Simulation summary

When a shorted metal-ferroelectric-metal structure of Pca2_1 Hf$_{0.5}$Zr$_{0.5}$O$_{2}$(001) with W(110) as top and bottom electrodes (8 cation planes thick, ordered alloy, bcc W strained to fit the film, abrupt single-domain model, polarization counted from cubic fluorite, with 1/2 O removed for each outermost cation at its top interface, polarized away from the top interface, at the interface that the polarization points toward) is calculated with r2SCAN+rVV10 (remark: not checked against measurements), the areal number density of film Hf to electrode W contacts is 15.1 per nm², the shortest contact distance between film Hf and electrode W atoms is 2.84 Å and the interatomic distance averaged over Hf(film)···W(electrode) contacts is 3.30 Å.
When a ferroelectric Pca2_1 HfO$_{2}$(111) film sandwiched between N-terminated WN(0001) electrodes under short-circuit conditions (6 cation planes thick, NiAs-type WN strained to fit the film, abrupt single-domain model, polarization counted from cubic fluorite, at the interface that the polarization points toward) is calculated with r2SCAN+rVV10 (remark: not checked against measurements; the electrode is strained by up to 5.0%; an electrode reconstructed), the areal number density of film Hf to electrode W contacts is 22.3 per nm², the shortest contact distance between film Hf and electrode W atoms is 3.48 Å and the interatomic distance averaged over Hf(film)···W(electrode) contacts is 3.77 Å.